Simulation summary

formula & case & method & remark & energy cost of removing a neutral HfF group with both fragment and surface held rigid [eV] \\
\hline
a-HfO$_{2}$ with OH at 6.7 per nm², then fluorine-substituted (F for OH, 6.7 per nm²) & recoil ejection of HfF from the surface, outward-normal kick to the whole HfF group, 2 Hf-O and 3 Hf-F bonds to the surface, Hf 1.90 Å below the highest atom, 1.19 nm² cell, 0 K & HSE06 on r²SCAN geometries & not checked against measurements; a learned potential made the glass & 20.33 \\